Compound & Symmetry & Functional & Lowest optical phonon frequency at Γ (imaginary shown as negative) [cm⁻¹] & one-third of the trace of the high-frequency dielectric tensor & Orientationally averaged refractive index in the long-wavelength limit \\
\hline
monoclinic Mg4GeS2O3 & Cm & r²SCAN & -298.0 & 4.723 & 2.173 \\